Simulation summary

With r2SCAN-D4//PBE0-D3(BJ), we obtain for the gas-phase reaction Ru(CO)4(PH3) → Ru(CO)4 + PH3 (remark: this method missed its lab check) a bond dissociation enthalpy at 298 K of 127.6 kJ/mol.